Calculated properties

| Compound | Symmetry | Method | Result |
|---|---|---|---|
| tetragonal Ni3PtAl4 | #123 | r²SCAN | distance between the nearest nickel and aluminum atoms 2.49 Å; distance between the nearest platinum and aluminum atoms 2.65 Å |
| tetragonal NiPdCuAl | #119 | r²SCAN | spectral position of the reflectivity minimum 520 nm; reflectivity at the bottom of the spectral dip 55 % |
| Mg2UMoO6 | R3 | r2SCAN+U | O 2p orbital occupancy per atom 5.0; O 2p-band center vs. VBM (occupied states) -3.49 eV |
| monoclinic CH6N2OS | #14 | r2SCAN+rVV10 | Vzz at the S nucleus 22.0 ×10²¹ V/m²; EFG asymmetry parameter η at the S site 0.39; magnitude of CQ(S) 36.9 MHz; highest-frequency S NQR line 18.9 MHz |
| triclinic Ho3AuO6 | #2 | r2SCAN shifted to the HSE06 gap | real part of the refractive index at 589 nm with the electric field 37° off the a axis 1.97; refractive index at 589 nm at 26° to the c axis 2.20; 589 nm refractive index along an indicatrix axis inclined at 13° to b 2.30 |
| rhombohedral RbK2UF6 | #146 | r2SCAN+U | site-projected magnetic moment of U 2.47 μ_B |
| CsRb2TlCl6 | R-3 | r2SCAN+rVV10 | magnitude of CQ(Cl) 25.4 MHz; highest-frequency Cl NQR line 12.7 MHz |
| C28H32ClCuN8S4 | I-4 | HSE06 | theoretical direct band gap 3.84 eV; bandgap calculated with spin–orbit coupling (SOC) 3.77 eV |
| cubic Li6CoBr8 | #225 | r2SCAN+U | energy offset ΔE to the next same-spin valence band 0.12 eV |
| cubic ZrFeZn4 | #216 | r²SCAN | plasma frequency 1.59 eV; √⟨v_F²⟩ 1.83 ×10⁵ m/s; figure of merit ρ0λ 39.7 ×10⁻¹⁶ Ω m² |
| hexagonal LaAuSi | #194 | r²SCAN | B0 95 GPa |
| Pd5Te2 | C2/c | r²SCAN | bandgap calculated with spin–orbit coupling (SOC) 0.00 eV |